{"formula": "out-diffusion of C toward the Ni-terminated δ-Ni2Si(100) surface", "case": "cell axes b < a < c, 1.9 C per nm², starting at the favoured site 2.15–4.3 Å deep and ending at the favoured site ≤ 2.15 Å deep", "xc": "rev-vdW-DF2", "remark": "not checked against measurements; the saddle leads to a state with a displaced host atom", "overall energy barrier without zero-point correction [eV]": 0.74, "ZPE(TS) − ZPE(IS) [eV]": -0.04, "kinetic prefactor (300 °C) [s⁻¹]": 9.1e+12}
{"formula": "hexagonal lanthanum sesquioxide", "sg": "P-3m1", "case": "Y_La-Y_La pair, charge +1, spin 1/2, about Cs symmetry, nucleus: La with 7 O at 2.35 to 2.74 Å, 4.76 Å from the atom with the most spin", "xc": "DD-PBE0 on HSE06 geometries", "remark": "the isotropic part lacks core polarization", "A_iso(¹³⁹La) [MHz]": 8.86, "b(¹³⁹La) (A∥ = a_iso + 2b) [MHz]": 4.73}
{"formula": "Ru substituting for Si at the (114)[1-10] symmetric tilt grain boundary in C11b MoSi2", "case": "substituting for Si 0.2 Å from the boundary plane, one solute atom per 0.81 nm²", "xc": "r2SCAN meta-GGA", "remark": "not checked against measurements; may not be fully relaxed", "energy change on moving the solute from a substitutional site in bulk MoSi2 to the segregation site [eV]": -4.06}
{"formula": "RhCl3* dissociation to RhCl2* and Cl* on the Al/Rh-terminated RhAl(110) surface at a preadsorbed CH3 coverage of 7.9 nm⁻²", "case": "simulation cell of 1.01 nm² in the surface plane", "xc": "optB88-vdW//rev-vdW-DF2", "remark": "the same calculation in rev-vdW-DF2 missed its lab check on clean surfaces' barriers", "ΔEa,app (covered − clean), with gas-phase reference states [eV]": 3.16}
{"formula": "gallium mononitride", "case": "Ge_Ga-Va_N pair, charge +1, spin 1/2, about C3v symmetry, nucleus: Ga with 4 N at 1.94 to 1.97 Å, 3.23 Å from the atom with the most spin, mean of 3 alike", "xc": "r2SCAN on HSE06 geometries", "nuclear quadrupole coupling constant (NQCC) of gallium-69 [MHz]": 11.3, "N↑ − N↓ in the atom's Voronoi cell [electrons]": 0.008}
{"formula": "gas-phase abstraction channel Cu(dmap)2 + CH3 → Cu(CH3N(CH3)CHCH(CH3)O)(dmap) + CH4", "case": "dmap: 1-dimethylamino-2-propoxide", "xc": "ωB97M-V//ωB97X-D3(BJ)", "Eckart tunneling correction factor for the highest transition state at 100 °C": 1.2, "Eckart tunneling correction factor for the highest transition state at 200 °C": 1.1, "Eckart tunneling correction factor for the highest transition state at 300 °C": 1.1, "Eckart tunneling correction factor for the highest transition state at 400 °C": 1.1}
{"formula": "gas-phase adduct of NbCl2F3 with HCl preceding protonolysis to NbCl3F2 and HF", "case": "S = 0", "xc": "ωB97X-D3(BJ)", "interatomic distance R(Nb-F) for the bond cleaved during the reaction [Å]": 1.87, "Mayer bond order of the reaction's scissile Nb–F bond": 0.91, "interatomic distance R(H-Cl) for the bond cleaved during the reaction [Å]": 1.29, "Mayer bond order of the reaction's scissile H–Cl bond": 0.95, "r(Nb–Cl) for the bond made in the reaction [Å]": 2.87, "Nb-Cl MBO (bond formed on reaction)": 0.32}
{"formula": "α-cristobalite SiO2(101) surface with 4.9 single silanol groups per nm²", "case": "band of the bend of OH bonded to Hf and Si (one mode per cell) at the reacting site after the step O-HfCl3* + iPrOH → O-HfCl2(OiPr)* + HCl (earlier: HfCl4 binds at O-H and loses Cl as HCl), lateral cell size 1.6 nm²", "xc": "r2SCAN+rVV10", "remark": "such values missed their lab check in r2SCAN+rVV10; the product may have lower forms", "harmonic vibrational wavenumber ν̃ [cm-1]": 1101}
{"formula": "(01-12)-oriented InF3 surface", "case": "ligand transfer F* + Ga(NMe2)3 → NMe2* + GaF(NMe2)2, which hands NMe2 to a top In atom (originally bonded to 6 F), lateral cell area of 1.17 nm²", "xc": "r2SCAN+rVV10", "remark": "a structure isn't fully relaxed; its electronic state is in doubt; the product has a lower form", "length of the newly formed N-In bond in the product [Å]": 2.07}
{"formula": "fluorinated (-111) facet of m-HfO2 (θ_F = 18.3 nm⁻²)", "case": "surface Hf atom (bonded to 4 F and O, and to 2 O of the adsorbate; 0.3 Å above the adsorbate-free surface's top heavy atom) beside intact adsorbed Si(OEt)4, surface coverage 0.76 nm⁻²", "xc": "HSE06 ΔSCF on r2SCAN+rVV10 geometries", "remark": "its lab check passed, but had no case like this; the surface is metastable, as it has a lower form; a bond of the surface opens; less sure for a transition metal in a compound", "Hf 4f7/2 binding energy shift relative to the substrate peak [eV]": 0.88}
{"formula": "V_O–F complex near the Si(001)/HfO2 interface", "case": "a-HfO2, 1.1 Å from interface 1 = upper Si(001) surface in contact with HfO2", "xc": "r2SCAN meta-GGA", "remark": "one site in one model; not checked against measurements", "E_bind (isolated F atom reference, EF = E_VBM(Si), > 0 if bound) [eV]": 5.98, "fluorine binding energy referenced to the free atom for a Fermi level in the middle of the silicon band gap (positive when bound) [eV]": 5.60}
{"formula": "NO adsorbed on Mo(110) precovered with 2.3 (EtCp) per nm²", "case": "1.75 nm² cell", "xc": "RPBE//rev-vdW-DF2", "remark": "the same calculation in rev-vdW-DF2 missed its lab check on clean surfaces; the clean surface's cell may differ in width", "shift in adsorption energy vs. the clean surface (positive if weaker) [eV]": 0.23}
{"formula": "cristobalite-like germanium(IV) selenide", "sg": "I-42d", "case": "Sn_Se defect", "xc": "r2SCAN+rVV10 with HSE06 band edges", "remark": "such peaks were too low in GaN", "Eem (radiative h⁺ capture, initial charge -2) [eV]": 1.30}
{"formula": "wurtzite Al0.86B0.14N(0001) film sandwiched between two Ta(111) electrodes under short-circuit boundary conditions", "case": "8 cation layers, ordered zigzag-chain alloy, bcc Ta electrodes lattice-matched to the film, monodomain", "xc": "TASK on r2SCAN+rVV10 geometries", "remark": "not checked against measurements; an electrode reconstructed; an interface reacted", "out-of-plane electric field in the film (negative when opposite to the polarization) [MV/cm]": -2.2}
{"formula": "indium monophosphide", "case": "Sn_In-H_i pair, charge 0, C3v symmetry, local vibrational mode: the 4th highest of 4, mostly of atoms other than the defect's H, in a phonon gap", "xc": "r2SCAN meta-GGA", "remark": "its lab check passed, but had no case like this", "ω_harm [cm-1]": 187}
{"formula": "a free-standing (-111) film of 6 cation layers cut from monoclinic (P21/c) Hf0.5Zr0.5O2", "case": "Hf and Zr in alternate planes, bare, doped with 2 Dy for Hf and 1 O vacancy per 44 Å² cell, dopants in the middle layers", "xc": "r2SCAN+rVV10", "remark": "not checked against measurements; the k-mesh can miss a band edge; 4f levels left out", "ionisation energy on the higher-vacuum-level side [eV]": 6.84, "ionisation energy on the lower-vacuum-level side [eV]": 6.67, "EA (higher-vacuum-level surface) [eV]": 3.20, "electron affinity (EA) on the lower-vacuum-level side [eV]": 3.02, "calculated band gap (counting any surface states) [eV]": 3.6}
{"formula": "amorphous In-Ga oxide (In:Ga = 1:2)", "case": "O atom (bonded to 1 In and 2 Ga; 2.99 Å from the defect) at an O vacancy holding one H (charge -1; as H on metal; the missing O was bonded to 1 In and 2 Ga; nearest metals Ga at 1.7 Å, Ga at 1.9 Å, In at 2.2 Å, In at 3.2 Å and Ga at 3.5 Å)", "xc": "HSE06 on r2SCAN geometries", "remark": "such values missed their lab check; a learned potential made the glass; the structure isn't a minimum in HSE06; metals trap two of the electrons, and in HSE06 such forms are almost never as stable as charge +1", "C_Q (e²qQ/h) of ¹⁷O [MHz]": -4.82}
{"formula": "oxidative attack of aqueous H2O2, accompanied by the F⁻ ion, on the Si–Ge bond of the SiGe model cluster SiH(GeH3)2-GeH3", "case": "nonconcerted oxidation, 3 additional explicit H₂O, 1 M preformed etchant complex", "xc": "PBE0-D3(BJ)/SMD//B3LYP-D4", "remark": "this method missed its lab check; the change with temperature is unreliable; ωB97M-V's barriers for Ge and SiGe are far above those from measured etch rates", "per-bond log10 TST rate (rate in s⁻¹) for 1 M preassociated etchant at T = 80 °C": -3.1}
{"formula": "pristine W(110) slab", "case": "band of the up-and-down vibration of H bonded to three W (mixed with the in-plane vibration of H bonded to three W; one mode per cell) at the reacting site after the step aniline → NHPh* + H* (aniline dissociates at a bond to H), lateral cell size 1.1 nm²", "xc": "r2SCAN+rVV10", "remark": "not checked against measurements; the product may have lower forms", "IR intensity per cell with the field normal to the surface [km/mol]": 0.8}
{"formula": "amorphous In-Ga-Zn-O (In:Ga:Zn = 2:3:1)", "case": "O atom (bonded to 2 In and 1 Ga; 3.11 Å from the defect) at interstitial H (charge -1; as H on metal; nearest metals In at 1.9 Å, In at 1.9 Å, In at 2.8 Å, Ga at 3.0 Å and Ga at 3.1 Å)", "xc": "r2SCAN meta-GGA", "remark": "such values missed their lab check; a learned potential made the glass; usually not the lowest form at this charge; includes a lasting rearrangement of the glass", "C_Q (e²qQ/h) of ¹⁷O [MHz]": 5.09, "asymmetry ηQ of the quadrupole coupling tensor": 0.43}
{"formula": "H interstitial in amorphous In-Sn-Zn-O (In:Sn:Zn = 1:1:1)", "case": "150-atom model no. 1", "xc": "r2SCAN + transition-state theory", "remark": "a learned potential made the glass; the activation energy is too high, to judge by measurements on In-Ga-Zn oxides", "activation energy of the defect's diffusivity at charge +1, 100 to 400 °C [eV]": 1.38, "log10 of the Arrhenius prefactor of the diffusivity in cm²/s for charge +1 between 100 and 400 °C": -2.3}
{"formula": "solid W(C5H8N2)(CO)5 (C5H8N2 has SMILES Cn1[c-][n+](C)cc1)", "case": "molecular crystal, space group Cc, 4 formula units per primitive cell, hypothetical packing copied from the Cr analogue", "xc": "r2SCAN-D4//rev-vdW-DF2", "remark": "the same calculation in rev-vdW-DF2 missed its lab check on differences between like compounds", "sublimation energy at 0 K without ZPE [kJ/mol]": 111.0, "heat of sublimation at 298 K [kJ/mol]": 105.7, "dispersion component (D4) of the static energy of sublimation [kJ/mol]": 61.6}
{"formula": "p(2×2) asymmetric-dimer phase of bare Ge(100)", "case": "band of the skeletal bend at N bonded to two C and Ge (mixed with the skeletal bend at Ge bonded to three Ge and N; one mode per cell) at the reacting site after the step Hf(NEtMe)4 → Hf(NEtMe)3* + NEtMe*, lateral cell size 1.3 nm²", "xc": "DFT (PBEsol)", "remark": "not checked against measurements; another conformer than in r2SCAN+rVV10; the product may have lower forms", "IR intensity per cell with the field normal to the surface [km/mol]": 0.0}
{"formula": "reaction NiCl2* + Al* → AlCl* + NiCl* on Al/Ni-terminated NiAl(110) precovered with 12.8 Al per nm²", "case": "simulation cell of 0.94 nm² in the surface plane", "xc": "rev-vdW-DF2", "remark": "the surface itself rearranges; the barrier may be too low, as DFT didn't follow the whole path; DFT didn't follow the whole path", "Ni-Cl bond length in the transition state (breaking bond) [Å]": 2.34, "Cl-Al bond length in the transition state (forming bond) [Å]": 2.79, "abs(ν_imag) at the TS, rigid slab [cm-1]": 65, "net atomic Bader charges summed over the adsorbate in the transition state [e]": -2.82, "ZPE correction to Ea,fwd [eV]": -0.01}